Task: estimate the harmonic transition-state theory on r2SCAN+rVV10//rev-vdW-DF2 result for the reaction Cu(hfac)(vtms)* → Cu(CF3C(O)CC(CF3)O)(vtms)* + H* on Al-terminated θ-CuAl2(001) precovered with 1.6 hfac per nm² (1.83 nm² cell, hfac: hexafluoroacetylacetonate, vtms: vinyltrimethylsilane, SiC5H12) (remark: the same calculation in rev-vdW-DF2 missed its lab check on clean surfaces' barriers; the surface itself rearranges; the layer rearranges into a higher form than its reference, and a lower one may exist; may be too fast, as any rise to the separated fragments isn't counted).
Answer: decadic logarithm of the forward rate coefficient in s⁻¹ at 200 °C -10.6, decadic logarithm of the forward rate coefficient in s⁻¹ at 300 °C -6.5, decadic logarithm of the forward rate coefficient in s⁻¹ at 400 °C -3.6 and log10(sr) at 300 °C, with sr the reactive sticking coefficient without blocking by the layer -1.7